DFT results

Calculations on LiNdSn2 (Cmcm) with r2SCAN yield a Nd 5d PDOS at EF (states/eV/Nd atom) of 0.47, a Sn 5s PDOS at EF (states/eV/Sn atom) of 0.043 and a Sn 5p PDOS at EF (states/eV/Sn atom) of 0.21.
With r2SCAN, we obtain for magnesium ruthenium oxide (MgRuO4) (#14) a Ru 4d PDOS at EF (states/eV/Ru atom) of 0.26 and an O 2p PDOS at EF (states/eV/O atom) of 0.11.
With r2SCAN, we obtain for scandium titanium tin nitride (ScTiSnN) (#186) a Sc 3d PDOS at EF (states/eV/Sc atom) of 0.47, a Ti 3d PDOS at EF (states/eV/Ti atom) of 0.96, a Sn 5s PDOS at EF (states/eV/Sn atom) of 0.029, a Sn 5p PDOS at EF (states/eV/Sn atom) of 0.23 and a N 2p PDOS at EF (states/eV/N atom) of 0.052.
Calculations on Ra2YbB6O12 (#148) with r2SCAN yield a Ra 6d PDOS at EF (states/eV/Ra atom) of 0.004, an Yb 5d PDOS at EF (states/eV/Yb atom) of 0.001, an Yb 4f PDOS at EF (states/eV/Yb atom) of 3.08, a B 2p PDOS at EF (states/eV/B atom) of 0.002 and an O 2p PDOS at EF (states/eV/O atom) of 0.001.
Calculations on the Hf-Ti-Zn compound Hf2TiZn6 (#191) with r2SCAN yield a Hf 5d PDOS at EF (states/eV/Hf atom) of 1.45, a Ti 3d PDOS at EF (states/eV/Ti atom) of 1.57 and a Zn 3d PDOS at EF (states/eV/Zn atom) of 0.024.
With r2SCAN, we obtain for the Fe-Au-Zn compound FeAuZn (#129) a Fe 3d PDOS at EF (states/eV/Fe atom) of 0.53, an Au 5d PDOS at EF (states/eV/Au atom) of 0.066 and a Zn 3d PDOS at EF (states/eV/Zn atom) of 0.009.
With r2SCAN, we obtain for strontium nickel germanide (Sr2NiGe2) (#12) a Sr 4d PDOS at EF (states/eV/Sr atom) of 0.44, a Ni 3d PDOS at EF (states/eV/Ni atom) of 0.73, a Ge 4s PDOS at EF (states/eV/Ge atom) of 0.028 and a Ge 4p PDOS at EF (states/eV/Ge atom) of 0.57.
Calculations on thorium boride (ThB12) (#225) with r2SCAN yield a Th 6d PDOS at EF (states/eV/Th atom) of 0.21, a Th 5f PDOS at EF (states/eV/Th atom) of 0.28 and a B 2p PDOS at EF (states/eV/B atom) of 0.085.
Calculations on the La-Mg-In compound La4MgIn2 (#166) with r2SCAN yield a La 5d PDOS at EF (states/eV/La atom) of 0.83, a La 4f PDOS at EF (states/eV/La atom) of 0.053, an In 5s PDOS at EF (states/eV/In atom) of 0.015 and an In 5p PDOS at EF (states/eV/In atom) of 0.24.
With r2SCAN, we obtain for the Hf-Nb-Ru compound Hf5NbRu6 (#71) a Hf 5d PDOS at EF (states/eV/Hf atom) of 0.21, a Nb 4d PDOS at EF (states/eV/Nb atom) of 0.61 and a Ru 4d PDOS at EF (states/eV/Ru atom) of 0.37.
With r2SCAN, we obtain for MgZr3Co8 (R3m) a Zr 4d PDOS at EF (states/eV/Zr atom) of 0.59 and a Co 3d PDOS at EF (states/eV/Co atom) of 1.08.
Calculations on Pd5Pt5Au2 (P-1) with r2SCAN yield a Pd 4d PDOS at EF (states/eV/Pd atom) of 1.33, a Pt 5d PDOS at EF (states/eV/Pt atom) of 1.61 and an Au 5d PDOS at EF (states/eV/Au atom) of 0.42.
Calculations on the Sc-Pt-In-Al compound Sc2Pt2InAl3 (#8) with r2SCAN yield a Sc 3d PDOS at EF (states/eV/Sc atom) of 0.68, a Pt 5d PDOS at EF (states/eV/Pt atom) of 0.14, an In 5s PDOS at EF (states/eV/In atom) of 0.019, an In 5p PDOS at EF (states/eV/In atom) of 0.25 and an Al 3p PDOS at EF (states/eV/Al atom) of 0.24.
With r2SCAN, we obtain for the Pd-Au compound PdAu (#51) a Pd 4d PDOS at EF (states/eV/Pd atom) of 0.82 and an Au 5d PDOS at EF (states/eV/Au atom) of 0.14.
With r2SCAN, we obtain for the Rh-Zn-Al-Sn compound Rh4Zn2AlSn (#123) a Rh 4d PDOS at EF (states/eV/Rh atom) of 0.21, a Zn 3d PDOS at EF (states/eV/Zn atom) of 0.008, an Al 3p PDOS at EF (states/eV/Al atom) of 0.10, a Sn 5s PDOS at EF (states/eV/Sn atom) of 0.019 and a Sn 5p PDOS at EF (states/eV/Sn atom) of 0.13.
Calculations on the Cr-Ni-Ga compound CrNi12Ga3 (#123) with r2SCAN yield a Cr 3d PDOS at EF (states/eV/Cr atom) of 0.83, a Ni 3d PDOS at EF (states/eV/Ni atom) of 0.75, a Ga 4s PDOS at EF (states/eV/Ga atom) of 0.041 and a Ga 4p PDOS at EF (states/eV/Ga atom) of 0.10.